## TlCNS (Pbcm), (010) surface, 10.0 Å film
r2SCAN meta-GGA results
E<sub>surf</sub>: 0.2 J/m^2

## In<sub>2</sub>Ag<sub>3</sub>Au<sub>4</sub> (C2/m)
DFT-LDA results
electronic DOS in a window of about ±0.2 eV centered on the Fermi energy: 0.306 states/eV per atom